Calculated properties

ZrMgSb in I4/mmm; r2SCAN; σ_abs/V for a small spherical nanoparticle in water at λ = 400–700 nm 13 μm²/μm³; σ_abs/V for a small spherical nanoparticle in water at λ = 700–1350 nm 8.4 μm²/μm³